- Pd2PtCu5 in I4/mmm: r2SCAN meta-GGA Re(ε) at 633 nm -13, imaginary permittivity ε″ at 633 nm 19
- Ti2Ru in Cmcm: r2SCAN meta-GGA Re(ε) at 633 nm 11, imaginary permittivity ε″ at 633 nm 29
- CaPtSi in Pnma, no. 62: r2SCAN meta-GGA Re(ε) at 633 nm -5.3, imaginary permittivity ε″ at 633 nm 9.5
- Ag6(BO4)(SO4) in I41/amd, no. 141: r2SCAN meta-GGA Re(ε) at 633 nm 4.6, imaginary permittivity ε″ at 633 nm 1.5
- LiZrSe2 in P-3m1, no. 164: r2SCAN meta-GGA Re(ε) at 633 nm 7.3, imaginary permittivity ε″ at 633 nm 1.6
- Li5Zr3S8 in R-3m, no. 166: r2SCAN meta-GGA Re(ε) at 633 nm 7.0, imaginary permittivity ε″ at 633 nm 0.88
- MgNi5As2 in Immm, no. 71: r2SCAN meta-GGA Re(ε) at 633 nm -7.3, imaginary permittivity ε″ at 633 nm 20
- Nb12RhPt3 in Pmmm: r2SCAN meta-GGA Re(ε) at 633 nm -4.9, imaginary permittivity ε″ at 633 nm 36